- Ba4Zn3AgPb4 in Imm2: DFT (r2SCAN) (remark: doubtful: it includes the strain energy of another functional's geometry) E_mix (ref. BaZnPb and BaAgPb, both P63/mmc) -12.34 meV/atom